Calculated properties

Si(OH)$_3$–CH$_3$ + F⁻(aq) (Si–C cleavage, low-k OSG cluster model) (4 additional explicit water molecules, 1 M etchant, associative mechanism) was studied in ωB97M-V/SMD//B3LYP-D4 (remark: this method missed its lab check), where its gas-phase electronic part of the Gibbs energy barrier at 25 °C equals 17.4 kJ/mol, its continuum solvation part of the Gibbs energy barrier at 25 °C equals 82.5 kJ/mol, its zero-point part of the Gibbs energy barrier at 25 °C equals 2.8 kJ/mol, its thermal enthalpy part of the Gibbs energy barrier at 25 °C equals -3.2 kJ/mol and its entropic (-TΔS) part of the Gibbs energy barrier at 25 °C equals 59.8 kJ/mol. Within optB86b-vdW, a parallel bilayer of CdI2-type ZnCl2 on HfS2 in AbC CaB stacking (stacking listed bottom to top, anions in uppercase, layers strained to a common in-plane lattice constant) (remark: not checked against measurements) is found to have an energy relative to AbC AbC stacking of 60.60 meV per unit cell, an interlayer spacing between the facing atomic planes of 3.557 Å and an electrostatic potential step (vacuum above minus below) of 104.4 mV. a shorted capacitor of polar (Pca21) Hf0.5Zr0.5O2 (111) between Ir(111) electrodes (6 cation planes thick, ordered alloy, fcc Ir strained to fit the film, abrupt single-domain model, polarization counted from cubic fluorite, with 1/2 F added for each outermost cation at its top interface, polarized toward the top interface, planes counted from the interface that the polarization points away from) was studied in r2SCAN+rVV10 (remark: not checked against measurements), where its out-of-plane polar cation-anion offset in cation plane 1 equals 0.15 Å, its out-of-plane polar cation-anion offset in cation plane 2 equals 0.20 Å, its out-of-plane polar cation-anion offset in cation plane 3 equals 0.19 Å, its out-of-plane polar cation-anion offset in cation plane 4 equals 0.20 Å, its out-of-plane polar cation-anion offset in cation plane 5 equals 0.20 Å and its out-of-plane polar cation-anion offset in cation plane 6 equals 0.10 Å. Within a mean-field microkinetic model on optB88-vdW//rev-vdW-DF2 (worse than guessing on published processes), three-step thermal ALD of CoSi$_2$ with Co(CH$_2$CHCH$_2$)(CO)$_3$, SiH$_4$ and H$_2$ pulses, in that order, on CoSi$_2$(110) with mixed Co–Si termination (doses: 10 Pa for 2 s then 100 Pa for 10 s then 100 Pa for 10 s, with 5 s purges) (remark: this model missed its lab check; the model has no sink for the precursor's carbon, so any that stays limits growth; self-limited growth, with solid SiC favoured) is found to have a net Co growth per cycle (400 °C) of 0.26 atoms/nm² and a net Si growth per cycle (400 °C) of 0.51 atoms/nm². Within transition-state theory with Eckart tunneling on PBE0-D3(BJ)//ωB97X-D3(BJ), the gas-phase addition W((CH3)3CN)2(N(CH3)2)2 + H2 → WH((CH3)3CNH)((CH3)3CN)(N(CH3)2)2 (remark: not checked against measurements; may be far slower at low pressure) is found to have a log10 of the rate constant in cm³ molecule⁻¹ s⁻¹ (100 °C, high-pressure limit) of -31.0, a log10 of the rate constant in cm³ molecule⁻¹ s⁻¹ (200 °C, high-pressure limit) of -27.4, a log10 of the rate constant in cm³ molecule⁻¹ s⁻¹ (300 °C, high-pressure limit) of -24.8 and a log10 of the rate constant in cm³ molecule⁻¹ s⁻¹ (400 °C, high-pressure limit) of -23.0. Within TASK, V_N near the Al$_2$SiO$_5$/GaN(0001) interface (1.5 Å inside GaN from its Ga-polar (0001) interface with Al$_2$SiO$_5$ (interface 1), bonded to 4 Ga) (remark: one site in one model; a metastable level in HSE06; the defect moves or rebonds away from this site; includes a wider rearrangement of the stack; not converged with the cell's size; the same calculation in HSE06 missed its lab check) is found to have a transition level above valence band of GaN (+3/+2) of 2.18 eV and a transition level above valence band of GaN (+2/+1) of 2.05 eV. Within ωB97M-V/SMD//B3LYP-D4 with no outer waters, the aqueous conversion of [Ru(C2H4NO2)(OH)3(H2O)] (octahedral, triplet, ligand bound by 1 amine N and 1 carboxyl O) to [Ru(C2H4NO2)(OH)3(H2O)2] (octahedral, singlet, ligand bound by 1 amine N) (balanced by liquid water; ligand, in any protonation state: glycinate) (remark: not checked against measurements) is found to have a standard Gibbs energy change at 25 °C of 46.7 kJ/mol. Within r2SCAN on r2SCAN+rVV10 geometries, a C atom (in C11H10Co2O5; bonded to 2 C and 2 Co) of the adsorbed product of the step CCTBA → CO* + C11H10Co2O5* (CCTBA dissociates at its Co-C bond) on pristine aluminum (111) substrate (coverage 0.91 × 10¹⁴ cm⁻²) (remark: the product may have lower forms; a charge-transfer final state, so the main line may lie higher) is found to have a Bader charge of C (with the core hole, counting its charge) of -1.21 e and an adsorbate's gain of Bader electrons with the core hole (which overstates the charge transfer) of 0.80.